(110)-oriented tetragonal ordered PbTe<sub>0.5</sub>S<sub>0.5</sub> surface (P4/mmm), 9.4-Å-thick slab | GGA-PBEsol | surface energy σ 0.23 J/m2
(110)-oriented D03 Mg<sub>3</sub>La surface, 5.3-Å-thick slab | GGA-PBEsol | surface energy σ 0.85 J/m2
TaMoC2 (P-6m2), (11-20) surface, 8.9 Å film | r²SCAN | surface energy σ 3.06 J/m2
titanium nitride TiN, (110) facet, 4.5-Å-thick slab | r²SCAN | surface energy σ 3.14 J/m2
(11-20)-oriented trigonal Si<sub>2</sub>CGe surface (P3m1), 10.3-Å-thick slab | LDA (remark: doubtful: it includes the strain energy of another functional's geometry) | surface energy σ 0.35 J/m2
(11-20)-oriented rhombohedral ordered Mg<sub>0.5</sub>Zn<sub>0.5</sub>O surface (R3m), 4.9-Å-thick slab | PET-OMAD-S (machine-learned potential) | surface energy σ 1.27 J/m2
Ag2Ni3Sn2 (C2/m), (001) surface, 15.2 Å film | r²SCAN (remark: doubtful: it includes the strain energy of another functional's geometry) | surface energy σ 1.15 J/m2
Heusler LiAg2In (Fm-3m), (110) surface, 7.1 Å film | GGA-PBE (remark: doubtful: the cell's symmetry or starting geometry may have kept it from a lower structure) | surface energy σ 0.72 J/m2
(001)-oriented orthorhombic intermetallic NiAl<sub>2</sub> surface (Immm), 8.0-Å-thick slab | PW91 (remark: doubtful: it includes the strain energy of another functional's geometry) | surface energy σ 1.52 J/m2
(11-20)-oriented rhombohedral intermetallic AgAl surface (R-3m), 10.4-Å-thick slab | PET-MAD-S 1.6 (machine-learned potential) | surface energy σ 1.07 J/m2
(100)-oriented tetragonal manganese antimonide Mn<sub>2</sub>Sb surface (P4/nmm), 3.9-Å-thick slab | SevenNet-l3i5 (machine-learned potential) (remark: not the ground state) | surface energy σ 1.01 J/m2
(11-20)-oriented trigonal NbWCN surface (P3m1), 8.7-Å-thick slab | r²SCAN | surface energy σ 3.49 J/m2
Ti2Mo3 (C2/m), (100) surface, 6.3 Å film | EAM (force field) | surface energy σ 1.69 J/m2
(11-20)-oriented rhombohedral sodium bismuth sulfide NaBiS<sub>2</sub> surface (R-3m), 4.1-Å-thick slab | GGA-PBE | surface energy σ 0.23 J/m2
(10-10)-oriented hexagonal intermetallic Ti<sub>2</sub>Ga surface (P6<sub>3</sub>/mmc), 11.6-Å-thick slab | PET-OMat-S (machine-learned potential) | surface energy σ 1.98 J/m2
(11-20)-oriented rhombohedral ordered In<sub>0.5</sub>Ga<sub>0.5</sub>P surface (R-3m), 3.7-Å-thick slab | SevenNet-0 (machine-learned potential) | surface energy σ 0.38 J/m2